DFT results

Q: What does HSE06 + SOC give for conduction electrons in 2H delafossite AgAlO2?
A: The S (300 K, doping 1e+21 cm⁻³) is -24 μV K⁻¹.

Q: What does r2SCAN + SOC give for orthorhombic Mn2Pd3Pt3 (Pmmm)?
A: The magnetic anisotropy energy density is 0.82 MJ/m³ and the E_MCA is 0.30 meV per magnetic atom.

Q: What does DFT (r2SCAN) give for orthorhombic NiAuSn (Pnma)?
A: The EFG V_zz (Au) is -25.1 ×10²¹ V/m² and the EFG asymmetry parameter η at the Au site is 0.76.

Task: estimate the DFT (r2SCAN) result for monoclinic Mn2PdAu2 (C2/m).
Answer: EFG V_zz (Au) -10.2 ×10²¹ V/m², EFG asymmetry parameter η at the Au site 0.07, Au NQCC (absolute value) 135 MHz and highest ν_NQR(Au) 67.4 MHz